F occupying the oxygen site in underdense a-InGaZnO$_{4}$ (ρ = 5.53 g cm⁻³), at an O site originally bonded to Ga at 1.90 Å, Zn at 2.02 Å, In at 2.11 Å, Zn at 2.12 Å / HSE06 (relaxed in HSE06) (remark: a learned potential made the glass; not checked against measurements; one site in one model; it settled at another place or with other bonds) / Fermi level, counted upwards from the conduction band minimum, at which the ion takes two electrons and parts into a neutral O vacancy and a distant ion (charge +1): 0.35 eV
substitutional F on the O site in amorphous In-Ga-O (In:Ga = 1:5), at an O site originally bonded to Ga at 1.82 Å, Ga at 1.85 Å, In at 2.13 Å / HSE06 (relaxed in HSE06) (remark: a learned potential made the glass; not checked against measurements; one site in one model) / Fermi level, counted upwards from the conduction band minimum, at which the ion takes two electrons and parts into a neutral O vacancy and a distant ion (charge +1): 0.16 eV
substitutional F on the O site in amorphous Ga-Zn-O (Ga:Zn = 2:1), at an O site originally bonded to Ga at 1.84 Å, Ga at 1.86 Å, Ga at 1.87 Å / r2SCAN (remark: a learned potential made the glass; not checked against measurements; one site in one model) / Fermi level, counted upwards from the conduction band minimum, at which the ion takes two electrons and parts into a neutral O vacancy and a distant ion (charge +1): 0.27 eV
Cl_O in amorphous In-Ga-Zn-O (In:Ga:Zn = 1:3:6), mean over sites / HSE06 (remark: a learned potential made the glass; not checked against measurements; some of the neutral vacancies are shallow in r2SCAN, and may ionise in a larger cell) / Fermi level, counted upwards from the conduction band minimum, at which the ion takes two electrons and parts into a neutral O vacancy and a distant ion (charge +1): 0.29 eV
substitutional F on the O site in amorphous Ga-Zn-O (Ga:Zn = 5:1), at an O site originally bonded to Ga at 1.87 Å, Ga at 1.93 Å, Ga at 1.95 Å / r2SCAN (remark: a learned potential made the glass; not checked against measurements; one site in one model; includes a lasting rearrangement of the glass) / Fermi level, counted upwards from the conduction band minimum, at which the ion takes two electrons and parts into a neutral O vacancy and a distant ion (charge +1): 0.42 eV
Cl on O's site in amorphous In-Ga-Zn oxide (In:Ga:Zn = 5:1:6), at an O site originally bonded to Ga at 1.84 Å, In at 2.06 Å, In at 2.16 Å / DD-PBE0 (remark: a learned potential made the glass; not checked against measurements; one site in one model; a lower form exists) / Fermi level, counted upwards from the conduction band minimum, at which the ion takes two electrons and parts into a neutral O vacancy and a distant ion (charge +1): -0.25 eV
F_O in amorphous In-Ga-Zn-O (In:Ga:Zn = 2:3:1), at an O site originally bonded to Ga at 1.83 Å, In at 2.01 Å, In at 2.33 Å / HSE06 (remark: a learned potential made the glass; not checked against measurements; one site in one model) / Fermi level, counted upwards from the conduction band minimum, at which the ion takes two electrons and parts into a neutral O vacancy and a distant ion (charge +1): -0.16 eV
substitutional F on the O site in amorphous Ga-Zn-O (Ga:Zn = 1:5), at an O site originally bonded to Ga at 1.82 Å, Zn at 1.96 Å, Zn at 2.02 Å, Zn at 2.38 Å / r2SCAN (remark: a learned potential made the glass; not checked against measurements; one site in one model) / Fermi level, counted upwards from the conduction band minimum, at which the ion takes two electrons and parts into a neutral O vacancy and a distant ion (charge +1): 0.40 eV
substitutional F on the O site in amorphous In-Ga-O (In:Ga = 3:1), at an O site originally bonded to Ga at 2.01 Å, In at 2.07 Å, In at 2.08 Å, In at 2.28 Å / HISS (remark: a learned potential made the glass; not checked against measurements; one site in one model) / Fermi level, counted upwards from the conduction band minimum, at which the ion takes two electrons and parts into a neutral O vacancy and a distant ion (charge +1): 0.38 eV
Cl_O in amorphous In-Ga-Zn-O (In:Ga:Zn = 1:2:1), mean over sites / DD-PBE0 (remark: a learned potential made the glass; not checked against measurements; the sites that gave a value needn't be typical) / Fermi level, counted upwards from the conduction band minimum, at which the ion takes two electrons and parts into a neutral O vacancy and a distant ion (charge +1): 0.04 eV
Cl_O in amorphous In-Ga-Zn-O (In:Ga:Zn = 3:1:1), mean over sites / DD-PBE0 (remark: a learned potential made the glass; not checked against measurements; some of the neutral vacancies are shallow in r2SCAN, and may ionise in a larger cell) / Fermi level, counted upwards from the conduction band minimum, at which the ion takes two electrons and parts into a neutral O vacancy and a distant ion (charge +1): 0.47 eV
Cl on O's site in amorphous In-Ga-Zn oxide (In:Ga:Zn = 1:3:2), at an O site originally bonded to Ga at 1.84 Å, Zn at 1.98 Å, Ga at 2.01 Å, Zn at 2.16 Å / HSE06 (remark: a learned potential made the glass; not checked against measurements; one site in one model; a lower form of another sort isn't counted) / Fermi level, counted upwards from the conduction band minimum, at which the ion takes two electrons and parts into a neutral O vacancy and a distant ion (charge +1): 0.04 eV
F on O's site in amorphous In-Ga-Zn oxide (In:Ga:Zn = 1:4:1), at an O site originally bonded to Ga at 1.87 Å, Ga at 2.10 Å, In at 2.18 Å / HSE06 (remark: a learned potential made the glass; not checked against measurements; one site in one model) / Fermi level, counted upwards from the conduction band minimum, at which the ion takes two electrons and parts into a neutral O vacancy and a distant ion (charge +1): 0.96 eV
Cl_O in amorphous In-Ga-Zn-O (In:Ga:Zn = 2:1:2), at an O site originally bonded to Zn at 2.03 Å, Zn at 2.08 Å, In at 2.11 Å, In at 2.25 Å / HSE06 (remark: a learned potential made the glass; not checked against measurements; one site in one model; a lower form exists; includes a lasting rearrangement of the glass) / Fermi level, counted upwards from the conduction band minimum, at which the ion takes two electrons and parts into a neutral O vacancy and a distant ion (charge +1): 0.73 eV
substitutional Cl on the O site in amorphous Ga-Zn-O (Ga:Zn = 1:2), at an O site originally bonded to Ga at 1.85 Å, Zn at 1.97 Å, Zn at 2.02 Å, Zn at 2.12 Å / r2SCAN (remark: a learned potential made the glass; not checked against measurements; one site in one model) / Fermi level, counted upwards from the conduction band minimum, at which the ion takes two electrons and parts into a neutral O vacancy and a distant ion (charge +1): 0.21 eV
substitutional F on the O site in amorphous Ga-Zn-O (Ga:Zn = 1:1), at an O site originally bonded to Ga at 1.84 Å, Ga at 1.89 Å, Zn at 1.91 Å / HSE06 (relaxed in HSE06) (remark: a learned potential made the glass; not checked against measurements; one site in one model; includes a lasting rearrangement of the glass) / Fermi level, counted upwards from the conduction band minimum, at which the ion takes two electrons and parts into a neutral O vacancy and a distant ion (charge +1): 0.01 eV